{"formula": "the reaction cyclo[CCCH2CH2CCCHCH]* → CCH2CH2CCCHCHC* on Ru(0001)", "xc": "r2SCAN+rVV10//rev-vdW-DF2", "remark": "the same calculation in rev-vdW-DF2 missed its lab check", "Ea from the adsorbed reactant [eV]": 0.48}